{"formula": "added Zn atom in a-W50Si20N30", "case": "largest-void insertion with ionic relaxation, mean of the per-site values", "xc": "r2SCAN", "remark": "this method missed its lab check; a learned potential made the glass; other atoms move most in some hops; some hops end in hardly any well; the glass settled further at some sites; single hops understate the barrier to diffusion", "minimum migration energy for one hop [eV]": 1.51, "dissolution energy at the saddle point of the lowest-barrier hop, relative to bulk Zn [eV]": 2.23}
{"formula": "added B atom in a-Ti35Al15N50", "case": "largest-void insertion with ionic relaxation, mean of the per-site values", "xc": "r2SCAN", "remark": "this method missed its lab check; a learned potential made the glass; the glass settled further at some sites; single hops understate the barrier to diffusion", "minimum migration energy for one hop [eV]": 1.13, "dissolution energy at the saddle point of the lowest-barrier hop, relative to bulk B [eV]": 1.81}
{"formula": "an extra Bi atom in amorphous Ta2N", "case": "relaxed from the largest voids, mean over sites", "xc": "RPBE on r2SCAN geometries", "remark": "the same calculation in r2SCAN missed its lab check; a learned potential made the glass; single hops understate the barrier to diffusion", "minimum migration energy for one hop [eV]": 2.54}
{"formula": "an extra Ta atom in amorphous W36Si14N50", "case": "relaxed from the largest voids, mean over sites", "xc": "r2SCAN", "remark": "this method missed its lab check; a learned potential made the glass; other atoms move most in some hops; the glass settled further at some sites; single hops understate the barrier to diffusion", "minimum migration energy for one hop [eV]": 1.86, "dissolution energy at the saddle point of the lowest-barrier hop, relative to bulk Ta [eV]": 0.37}